* MgMnTeO6 (P312, #149), external pressure of 4 GPa: DFT-PBEsol (remark: not the ground state) average volume per atom 10.4 Å^3/atom
* TiSOCl6 (P-1, #2), -2% (001) biaxial strain: HSEsol calculated direct band gap 3.630 eV
* CdMoN2 (P6_3mc, #186): WC calculated E_gap 0.00 eV
* TiAgAl3 (P3m1, #156), external pressure of 20 GPa: OFR2 calculated E_gap 0.00 eV